{"formula": "tetragonal SrIn3Sn", "sg": "I4mm, tetragonal", "xc": "DFT-PBEsol", "ρ [g/cc]": 6.20, "electronic density of states at the Fermi level N(E_F) [per eV per atom]": 0.33}
{"formula": "scheelite HfGeO4", "xc": "DFT (r2SCAN)", "ρ [g/cc]": 8.44, "ΔE vs. competing phases [meV per atom]": -18, "crystal binding energy relative to isolated atoms [eV/atom]": 6.43}
{"formula": "rhombohedral Li2CuH", "sg": "R-3m, rhombohedral", "xc": "DFT (r2SCAN)", "ρ [g/cc]": 3.25, "ΔE vs. competing phases [meV per atom]": 78, "crystal binding energy relative to isolated atoms [eV/atom]": 2.52, "electronic density of states at the Fermi level N(E_F) [per eV per atom]": 0.17}
{"formula": "cubic ZrH3", "sg": "Pm-3n, cubic", "case": "at: M", "xc": "a learned potential, harmonic, on a structure that the potential relaxed and DFT didn't", "frequency of the softest zone-centre optic mode with a machine-learning interatomic potential (negative when imaginary) [cm^-1]": 210, "MLIP highest zone-center phonon frequency without the non-analytical correction [cm^-1]": 1383, "lowest phonon frequency at cell-doubling wavevectors from a machine-learning potential (negative if imaginary) [cm^-1]": -31, "most negative phonon frequency (MLIP, 0 if no imaginary modes) [cm^-1]": -31, "highest phonon frequency from a machine-learned interatomic potential [cm^-1]": 1383, "MLIP minimum phonon frequency at M (imaginary modes shown as negative) [cm^-1]": -31}
{"formula": "Rb2Ga2As2O7", "sg": "P-3m1", "case": "gap: G0W0", "xc": "the Bethe-Salpeter equation (on r²SCAN's bands, from G0W0's gap)", "calculated E_opt (lowest bright exciton, QP gap from G0W0) [eV]": 5.56}
{"formula": "TlIn3I2Br2", "sg": "Pmm2", "xc": "r²SCAN+rVV10", "ρ [g/cc]": 5.86, "ΔE vs. competing phases [meV per atom]": 10, "crystal binding energy relative to isolated atoms [eV/atom]": 2.70}
{"formula": "orthorhombic K3Pd2AuH7", "sg": "Pmmm, orthorhombic", "xc": "r²SCAN+rVV10", "plasma frequency anisotropy (ω_p,max − ω_p,min) [eV]": 6.72}
{"formula": "tetragonal Ca2AgAl7", "sg": "P4mm, tetragonal", "xc": "DFT-PBEsol", "total magnetic moment per atom [μB/atom]": 0.00}
{"formula": "chalcopyrite ZnSnP2", "xc": "hybrid DFT (HSE06)", "calculated bandgap energy [eV]": 1.68, "experimental value": "band gap 1.66 eV (chalcopyrite, at Γ)"}
{"formula": "orthorhombic YPaPoO6", "sg": "Cmcm, orthorhombic", "xc": "DFT (r2SCAN)", "cell volume per atom [Å³/atom]": 13.1}
{"formula": "orthorhombic Li6NiZn2Si3", "sg": "Imm2, orthorhombic", "xc": "DFT-PBEsol", "total magnetic moment per atom [μB/atom]": 0.00}
{"formula": "Ac2SnTe4Se3", "sg": "Cmcm", "xc": "r²SCAN+rVV10, for the best-conducting or the mean polarisation", "remark": "above a zero of ε1 at 3.42 eV that is too damped to count", "energy ħω_pl of the lowest plasma resonance (highest-conductivity or mean polarisation) [eV]": 13.85}